## non-crystalline In–Ga–Zn oxide with [In]:[Ga]:[Zn] = 2:1:3, O atom (bonded to 2 In and 2 Zn; 3.91 Å from the defect) at interstitial H (charge -1; as a hydroxyl; nearest metals Zn at 2.4 Å, Ga at 2.5 Å, In at 2.7 Å, In at 2.7 Å and In at 2.7 Å)
HSE06 on r2SCAN geometries results
remark: such values missed their lab check; a learned potential made the glass; metals trap two of the electrons, and in HSE06 such forms are almost never as stable as charge +1; includes a lasting rearrangement of the glass; the sign means little, as η is near 1
¹⁷O C_Q: -2.90 MHz

## free-standing graphene with a four-atom hole (one C and its three neighbours) whose 6 rim atoms each carry one H, in a periodic sheet of 74 atoms
r2SCAN+rVV10 results
work function: 4.23 eV

## cubic boron monoarsenide, Mg at an interstitial site
r2SCAN results
remark: a lower state may be missing
number of singly occupied orbitals in the +2 charge state: 0.0
number of singly occupied orbitals in the +1 charge state: 1
local magnetic moment on the Mg atom in charge state +1, within its PAW sphere: 0.01 Bohr magnetons

## gas-phase reaction Pb(OEt)4 → PbH(OEt)3 + MeCHO
r2SCAN-D4//PBE0-D3(BJ) results
remark: not checked against measurements
one-step activation enthalpy at 298 K: 152.7 kJ mol⁻¹